Calculated properties

According to rev-vdW-DF2, a bilayer of α-In2Se3-type Ga2Te3 (fourfold side down) in AbBcA CbBaC stacking (stacking listed bottom to top, anions in uppercase) (remark: not checked against measurements; rough, as the gap is nearly or fully closed; a layer's own planes slip at some shifts, so it may keep its form only by symmetry) has an electrostatic potential step (vacuum above minus below) of -850.8 mV, an interlayer shear mode of rigid layers of 12.7 cm-1 and an interlayer breathing mode of rigid layers of 19.4 cm-1.